Calculated properties

Crystal & System & Functional & Remark & Mean formation energy per adsorbate (2.4 per nm², against Cu(s)) [eV] & Mean formation energy per adsorbate (4.1 per nm², against Cu(s)) [eV] & Mean formation energy per adsorbate (10.6 per nm², against Cu(s)) [eV] & Mean formation energy per adsorbate (12.2 per nm², against Cu(s)) [eV] & Mean formation energy per adsorbate (14.6 per nm², against Cu(s)) [eV] & Mean formation energy per adsorbate (16.2 per nm², against Cu(s)) [eV] \\
\hline
an adlayer of atomic Cu on Al/Cu-terminated η2-CuAl(001) (axes b < c < a) & 1.23 nm² cell & RPBE//rev-vdW-DF2 & not checked against measurements; lies above a mixture of thinner and denser layers in rev-vdW-DF2 & 0.04 & 0.00 & 0.00 & 0.01 & 0.02 & 0.03 \\